V4N3 in I4/mmm, (100) surface, 4.0 Å film by DFT-r2SCAN => work function 3.36 eV
Y2Au2Pb, (100) film, about 8 Å thick, with Cd for the outermost Au by rev-vdW-DF2 => work function 3.71 eV
C14 Mg2Lu in P63/mmc, (10-10) surface, 15.4 Å film by MS-B86bl => work function 3.31 eV
Sc4InAl, (11-20) thin film, thickness ≈ 7 Å, Cd substituted for the outermost Al by DFT (LDA) => work function 4.00 eV
Mg3Si2, (100) thin film, thickness ≈ 8 Å, Li substituted for the outermost Mg by TM => work function 3.63 eV
CuCoS2, (11-20) thin film, about 12 Å thick, orientation given in the ordered crystal's axes, with cadmium in place of the outermost cobalt by DFT-r2SCAN => work function 5.06 eV
(10-10)-oriented BaRh2In surface in R-3m, 4.0 Å thick film by DFT-r2SCAN => work function 3.06 eV
Ni2Si in Pmmn, (010) surface, 3.8 Å film by r2SCAN+rVV10 => work function 5.04 eV [measured: Ni2Si (Pnma): work function 4.79 eV (polycrystal)]
Te2As2Se, neutral arsenic on the selenium site in a sheet, supercell size: 60 atoms by WC => work function 4.85 eV
YFe4Sn6, (001) thin film, about 9 Å thick, orientation given in the ordered crystal's axes, with lead in place of the outermost tin by DFT-PBEsol => work function 4.07 eV
TiRu, (110) film, about 9 Å thick, with Ta for the outermost Ti by DFT-PBEsol => work function 4.78 eV
(110)-oriented Ti2WRu surface in P4/mmm, 10.9 Å thick film by DFT-PBEsol => work function 4.53 eV